At the HSE06 on HSE06+D3(BJ) geometries level, a Se atom (bonded to 3 W at 2.50 to 2.55 Å; 3.1 Å from the defect's centre; 1.7 Å into the monolayer WSe2 from the interface) at a Se vacancy (charge -1; spin moment 1 μB; 1.6 Å into the monolayer WSe2 from the interface) in a stack of 1L WSe$_2$ covered by amorphous HfO$_2$ (remark: one small model of the interface) shows a ground-state intrinsic atomic orbital (IAO) charge on the selenium atom of -0.15 e.